{"compound": "the gas-phase ligand exchange IrCl3 + SiH2Cl2 → IrHCl2 + SiHCl3", "method": "PW6B95-D3(BJ)//ωB97X-D3(BJ)", "remark": "not checked against measurements; strong spin-orbit coupling is left out", "transition-state enthalpy at 298 K (relative to the separated reactants, triplet path, step 2 of 2) [kJ/mol]": -75.8}
{"compound": "gas-phase ligand exchange between Si(CH3)3(N(CH3)2) and SiCl(CH3)3 to give SiCl(CH3)2(N(CH3)2) and Si(CH3)4", "method": "PBE0-D3(BJ)//ωB97X-D3(BJ)", "remark": "not checked against measurements", "transition-state enthalpy at 298 K (relative to the separated reactants, singlet path, step 1 of 2) [kJ/mol]": 206.6}
{"compound": "the gas-phase ligand exchange PtF6 + In(CH3)3 → Pt(CH3)F5 + In(CH3)2F", "method": "ωB97M-V//ωB97X-D3(BJ)", "remark": "not checked against measurements; one step's saddle wasn't found in DFT; strong spin-orbit coupling is left out", "transition-state enthalpy at 298 K (relative to the separated reactants, triplet path, step 2 of 2) [kJ/mol]": -378.1}
{"compound": "protonolysis reaction Ir(CH3O)F5(g) + CH3OH(g) → Ir(CH3O)2F4(g) + HF(g)", "method": "r²SCAN-D4//ωB97X-D3(BJ)", "remark": "the same calculation in ωB97M-V missed its lab check on activation energies; one step's saddle wasn't found in DFT; strong spin-orbit coupling is left out", "transition-state enthalpy at 298 K (relative to the separated reactants, quartet path, step 2 of 2) [kJ/mol]": 108.0}
{"compound": "gas-phase ligand exchange Mo((CH3)3CN)2(N(CH3)2)2 + BH3 → MoH((CH3)3CN)2(N(CH3)2) + BH2N(CH3)2", "method": "PW6B95-D3(BJ)//ωB97X-D3(BJ)", "remark": "not checked against measurements", "transition-state enthalpy at 298 K (relative to the separated reactants, singlet path, step 2 of 2) [kJ/mol]": -113.2}
{"compound": "protonolysis reaction Rh(NH2)2Cl(g) + NH3(g) → Rh(NH2)3(g) + HCl(g)", "method": "ωB97M-V//ωB97X-D3(BJ)", "remark": "this method missed its lab check on activation energies; DFT didn't confirm the whole path; the saddle lies below the separated products; part of the path wasn't followed, so the barrier may be higher", "transition-state enthalpy at 298 K (relative to the separated reactants, singlet path) [kJ/mol]": 44.6}
{"compound": "exchange reaction TaHI4(g) + AlH3(g) → TaH2I3(g) + AlH2I(g)", "method": "r²SCAN-D4//ωB97X-D3(BJ)", "remark": "not checked against measurements", "transition-state enthalpy at 298 K (relative to the separated reactants, singlet path, step 2 of 2) [kJ/mol]": -78.9}
{"compound": "gas-phase silylation Ir(EtCp)(CO)2 + SiH4 → Ir(SiH3)(CO)2 + EtCpH", "system": "EtCpH: 1-ethylcyclopentadiene", "method": "PBE0-D3(BJ)//ωB97X-D3(BJ)", "remark": "not checked against measurements", "transition-state enthalpy at 298 K (relative to the separated reactants, singlet path, step 2 of 2) [kJ/mol]": 108.5}
{"compound": "insertion reaction SiH2I2 + GeH2 → GeH3SiHI2 in the gas phase", "method": "r²SCAN-D4//ωB97X-D3(BJ)", "remark": "the same calculation in ωB97M-V missed its lab check on activation energies; part of the path wasn't followed, so the barrier may be higher", "transition-state enthalpy at 298 K (relative to the separated reactants, singlet path) [kJ/mol]": -40.9}
{"compound": "formation of RhCl2 and GeH3Cl from RhCl3 and GeH3 via gas-phase abstraction", "method": "PBE0-D3(BJ)//ωB97X-D3(BJ)", "remark": "the same calculation in ωB97M-V missed its lab check on activation energies; a ground state's spin is unsure", "transition-state enthalpy at 298 K (relative to the separated reactants, doublet path, step 1 of 2) [kJ/mol]": -223.4}
{"compound": "insertion reaction AlCl3 + GeH2 → Al(GeH2Cl)Cl2 in the gas phase", "method": "PBE0-D3(BJ)//ωB97X-D3(BJ)", "remark": "the same calculation in ωB97M-V missed its lab check on activation energies", "transition-state enthalpy at 298 K (relative to the separated reactants, singlet path, step 2 of 2) [kJ/mol]": -120.4}
{"compound": "gas-phase ligand exchange Ni(CH2CHCH2)Cp + SiF4 → NiCpF + SiF3CH2CHCH2", "method": "PBE0-D3(BJ)//ωB97X-D3(BJ)", "remark": "not checked against measurements; spin-contaminated", "transition-state enthalpy at 298 K (relative to the separated reactants, singlet path, step 2 of 2) [kJ/mol]": 107.6}
{"compound": "the gas-phase oxidative addition Rh(acac) + H2S → RhH(acac)(SH)", "system": "acac: acetylacetonate", "method": "PW6B95-D3(BJ)//ωB97X-D3(BJ)", "remark": "the same calculation in ωB97M-V missed its lab check on activation energies; a ground state's spin is unsure; part of the path wasn't followed, so the barrier may be higher", "transition-state enthalpy at 298 K (relative to the separated reactants, triplet path) [kJ/mol]": -71.8}
{"compound": "gas-phase ligand exchange Hf(N(CH3)2)3Cp + Al(CH3)3 → Hf(N(CH3)2)2(CH3)Cp + Al(N(CH3)2)(CH3)2", "method": "PBE0-D3(BJ)//ωB97X-D3(BJ)", "remark": "not checked against measurements; the saddle lies below the separated products; part of the path wasn't followed, so the barrier may be higher", "transition-state enthalpy at 298 K (relative to the separated reactants, singlet path) [kJ/mol]": -17.5}
{"compound": "gas-phase ligand exchange Sc(MeCp)3 + AlCl3 → Sc(MeCp)2Cl + Al(MeCp)Cl2", "method": "ωB97M-V//ωB97X-D3(BJ)", "remark": "not checked against measurements", "transition-state enthalpy at 298 K (relative to the separated reactants, singlet path, step 1 of 2) [kJ/mol]": -83.7}
{"compound": "gas-phase reaction CoCp(CO)2 + SiF(OSiH3)3 → CoF(CO)2 + Si(OSiH3)3(cyclo[CHCHCHCHCH])", "system": "second reactant: a molecular model of a fluoride; surface modeled: silica", "method": "PBE0-D3(BJ)//ωB97X-D3(BJ)", "remark": "not checked against measurements; another of the model's groups binds in the highest saddle, which may lie too low", "transition-state enthalpy at 298 K (relative to the separated reactants, singlet path, step 2 of 2) [kJ/mol]": 206.4}
{"compound": "the gas-phase oxidative addition Ru(CH2CHCHCH2)(CO)2 + CH4 → RuH(CH2CHCHCH2)(CH3)(CO)2", "method": "PBE0-D3(BJ)//ωB97X-D3(BJ)", "remark": "the same calculation in ωB97M-V missed its lab check on activation energies", "transition-state enthalpy at 298 K (relative to the separated reactants, singlet path, step 1 of 2) [kJ/mol]": 44.3}
{"compound": "gas-phase ligand exchange Co(Me-amd)2 + SiH2Cl2 → Co(Me-amd)Cl + SiH2ClN(C(CH3)(NCH3))(CH3)", "system": "Me-amd: N,N'-dimethylacetamidinate", "method": "ωB97M-V//ωB97X-D3(BJ)", "remark": "not checked against measurements; DFT didn't confirm the whole path", "transition-state enthalpy at 298 K (relative to the separated reactants, quartet path, step 2 of 2) [kJ/mol]": -29.1}